DFT results

Sr$_{2}$Ni$_{2}$In$_{3}$ (C2/m) was studied in r²SCAN, where its d$_{NN}$(Ni–In) equals 2.62 angstrom and its d$_{NN}$(Sr–Ni) equals 3.04 angstrom. Rb$_{3}$SrZn$_{2}$F$_{9}$ (P-3m1) was studied in r²SCAN, where its average net Bader charge per Rb atom equals 0.90 e, its average net Bader charge per Sr atom equals 1.69 e, its average net Bader charge per Zn atom equals 1.51 e and its average net Bader charge per F atom equals -0.82 e. Within r²SCAN, La$_{2}$Co$_{3}$RuP$_{4}$ (P-4m2) is found to have a net magnetic moment μ of 0.00 μB/atom. Mn$_{2}$AgAu$_{8}$ (C2/m) was studied in r²SCAN, where its E$_{f}$ equals -0.17 eV per atom.